Computed values

Σ17(410)[001] STGB in rocksalt TaC by PBEsol (remark: not checked against measurements) → interfacial energy of the grain boundary 2.610 J/m²
[Zr(C5H7O2)(OH)(H2O)4]²⁺ dissolved in water, pentagonal bipyramidal, singlet, ligand bound by 2 carbonyl O; ligand, in any protonation state: acetylacetonate by B3LYP-D4/C-PCM with no outer waters → highest ν_harm 3862 cm-1
Al3Sc (Pm-3m), Pd on Al's site at the antiphase boundary on (111), with a shift of 1/2[1-10], relative to its site in the bulk by r²SCAN (VASP) (remark: not checked against measurements) → relative energy of the site adjacent to 8 Al and 4 Sc atoms at a distance of 1.1 Å from the middle of the fault 0.230 eV, relative energy of the site adjacent to 9 Al and 3 Sc atoms at a distance of 1.1 Å from the middle of the fault 0.099 eV, relative energy of the site adjacent to 4 Sc and 8 Al atoms at a distance of 3.5 Å from the middle of the fault 0.256 eV, relative energy of the site adjacent to 4 Sc and 8 Al atoms at a distance of 10.6 Å from the middle of the fault 0.000 eV
Hf0.5Zr0.5O2:(Y,H) in the polar Pca2₁ phase, 3.12% cation-site Y and 1.56% anion-site H, zero external stress, random alloy modelled by one Zr16Hf15YO63H SQS by r²SCAN+rVV10 → cell volume per cation 33.64 Å^3, avg. polar displacement of anions vs. ideal fluorite lattice sites 0.283 Å
interstitial Ag in amorphous SiO2, +1 charge state, average over supercells by r2SCAN (remark: a learned potential made the glass) → QTAIM charge of Ag at the transition state of migration 0.77 e, total magnetic moment at the transition state of migration 0 Bohr magnetons, NN distance of Ag (migration transition state, TS) 2.38 Å, elastic strain energy of the glass network at the migration transition state 0.44 eV
model SiOCH (amorphous SiO2, methylated, Si-CH3: 2.8/nm², OH: 1.4/nm²) after the step WF6 + O-H* → O-WF5* + HF, H2 adsorbed, 1.45 nm² supercell by HSE06-D3(BJ)//r²SCAN+rVV10 (remark: not checked against measurements; one patch of a glass that a learned potential made; the slab may have a lower form) → molecular ΔE_ads (negative for binding) -0.11 eV
α-Al2O3 (R-3c), P on O's site, charge -1, no free-carrier scattering, 1e20 defects/cm³, averaged over directions by r²SCAN + T-matrix and Boltzmann transport (remark: this method missed its lab check on dopants that give free carriers) → phonon thermal conductivity at 300 K with the defect's mass mismatch but unchanged force constants 38.4 W/(m K)
first-order saddle point on the gas-phase potential energy surface for SiCl(CH3)3 + cyclo[NHSiH2NHSiH2] → Si(CH3)3(NHSiH2NHSiH2Cl), singlet path; second reactant: a molecular model of a silazane ring of two Si; surface modeled: silicon nitride by ωB97X-D3(BJ) → magnitude of the imaginary wavenumber 146 cm-1, q_Hirshfeld (first reactant fragment) -0.12 e